DFT results

Compound & Space group & System & Theory & Remark & Result \\
\hline
AlNi$_{12}$Sb$_3$ & P4/mmm & - & DFT (LDA) & - & density of electronic states g(E) within roughly 0.4 eV on either side of the Fermi level 0.678 states/eV per atom \\
diiron silicide & P$\bar{3}$m1 & in the ferromagnetic phase & PBEsol+SOC & - & density of electronic states g(E) within roughly 0.4 eV on either side of the Fermi level 0.687 states/eV per atom; largest on-site spin moment 2.519 μ_B; maximum absolute site-resolved orbital moment m$_{orb}$ 0.044 μ_B \\
Ca3Nb2TiO9 & P-3m1 & - & GAM & - & density of electronic states g(E) within roughly 0.4 eV on either side of the Fermi level 0.246 states/eV per atom \\
Pd$_{11}$Zr$_9$ & I4/m & pressure: 8 GPa & DFT (PBEsol) & - & density of electronic states g(E) within roughly 0.4 eV on either side of the Fermi level 0.850 states/eV per atom \\
Ni2Pd4Cu3In3 & P3m1 & - & AM05 & doubtful: the average over energy may be far from the value at the Fermi level itself, and can even change the other way & density of electronic states g(E) within roughly 0.4 eV on either side of the Fermi level 0.582 states/eV per atom \\
Cr$_2$La$_3$N$_6$ & I4/mmm & in the ferromagnetic phase & MS-PBEl & - & density of electronic states g(E) within roughly 0.4 eV on either side of the Fermi level 0.460 states/eV per atom; spin polarization near the Fermi level 82.57 %; largest on-site spin moment 1.495 μ_B \\
HfZrCu2Ga2 & P-6m2 & P-6m2 order with 50% unlike pairs & MGGAC & - & density of electronic states g(E) within roughly 0.4 eV on either side of the Fermi level 0.613 states/eV per atom \\
K2HfTaO6 & P4/mmm & P4/mmm order with 67% unlike pairs & SCAN+rVV10 & - & density of electronic states g(E) within roughly 0.4 eV on either side of the Fermi level 0.504 states/eV per atom \\
Nb4CO2N & P4/mmm & - & DFT (r2SCAN) & - & density of electronic states g(E) within roughly 0.4 eV on either side of the Fermi level 0.494 states/eV per atom \\
Cu$_2$AgO$_4$ & Imma & (010) in-plane biaxial strain of -0.5% & MS0 & - & density of electronic states g(E) within roughly 0.4 eV on either side of the Fermi level 0.413 states/eV per atom \\
Sc5MnPd4 & P4/mmm & no spin & WC & - & density of electronic states g(E) within roughly 0.4 eV on either side of the Fermi level 0.879 states/eV per atom \\
FeTiN & P4/nmm & ++−− spin pattern & hybrid DFT (HSE06) & - & density of electronic states g(E) within roughly 0.4 eV on either side of the Fermi level 0.321 states/eV per atom; spin polarization near the Fermi level 1.79 %; largest on-site spin moment 2.740 μ_B \\
Sn$_4$TaS$_7$Se$_3$ & P3m1 & - & MS0 & - & density of electronic states g(E) within roughly 0.4 eV on either side of the Fermi level 0.156 states/eV per atom \\
WLuO$_4$ & C2/c & - & DFT (PBEsol) & - & density of electronic states g(E) within roughly 0.4 eV on either side of the Fermi level 0.470 states/eV per atom \\
NbSn$_2$TiSe$_8$ & P3m1 & (0001) in-plane biaxial strain of -2% & r2SCAN+D3(BJ) & - & density of electronic states g(E) within roughly 0.4 eV on either side of the Fermi level 0.263 states/eV per atom; strain energy 9.162 meV per atom; mean in-plane normal stress in the tension-positive convention -3.138 GPa \\
CuPTe3 & P42/mnm & (001) in-plane biaxial strain of -2.25%, no out-of-plane cell relaxation & DFT (PBEsol) & - & density of electronic states g(E) within roughly 0.4 eV on either side of the Fermi level 0.442 states/eV per atom \\